Calculated properties

| crystal | space group | system | functional | remark | result |
|---|---|---|---|---|---|
| Nb3Co2Rh | Cm | at 3 GPa | optPBE-vdW | - | atomic volume 14.6 A^3/atom |
| tetragonal Ni3NbTa | P4mm | - | vdW-DF-C09 | - | electronic DOS in a window of about ±0.2 eV centered on the Fermi energy 0.593 states/eV per atom |
| tetragonal Mo3W4 | I4/mmm | +1% uniaxial strain along [110] | r²SCAN+rVV10 | doubtful | electronic DOS in a window of about ±0.2 eV centered on the Fermi energy 0.441 states/eV per atom |
| tetragonal YSrF5 | P4/mmm | - | LDA | - | direction-averaged hole mass m_h (harmonic mean) 2.507 m_e |